Task: estimate the HSE06 result for Cu3Au-type Pt3Hf ((001)-plane biaxial strain: -2.25%, cell clamped out of plane).
Answer: density of electronic states g(E) within roughly 0.2 eV on either side of the Fermi level 0.044 states/eV per atom, strain energy 30.58 meV atom⁻¹ and mean in-plane normal stress in the tension-positive convention -14.45 GPa

Task: estimate the PET-MAD-S 1.6 (machine-learned potential) result for Al5In2As4Sb3 in R3m.
Answer: C44 26.30 GPa, Poisson's ratio (Voigt–Reuss–Hill average) 0.277, Vickers hardness predicted by an empirical model 4.487 GPa, longitudinal wave speed cL in a polycrystal 4.622 km/s, isotropic aggregate VS 2.568 km/s and ΘD (elastic) 283.5 K

Task: estimate the LDA result for Cu2Mg2Ca3P4 in P-3m1.
Answer: calculated band-gap energy 0.2 eV

Q: What does SevenNet-l3i5 (machine-learned potential) give for Pd2BaSi in R-3m?
A: The C44 is 14.45 GPa, the Poisson's ratio (Voigt–Reuss–Hill average) is 0.380, the longitudinal wave speed cL in a polycrystal is 3.957 km/s, the isotropic aggregate VS is 1.743 km/s and the ΘD (elastic) is 204.2 K.

Q: What does HSE06 give for GeSn10C in P3m1?
A: The calculated band-gap energy is 0.0 eV.

Q: What does Stillinger-Weber (force field) give for Zn5S4Te in P3m1 (ε_[1-100] = -2%, uniaxial)?
A: The min. optical phonon freq. at Γ (imag. as negative) is 23.53 1/cm.

Task: estimate the HSE06 result for Y2SiTe in P4/mmm (remark: without LO-TO splitting).
Answer: maximum zone-center phonon frequency (no LO-TO splitting) 234 1/cm

Task: estimate the r²SCAN result for AlScO3 in Pmn21.
Answer: average electron effective mass 0.58 m_e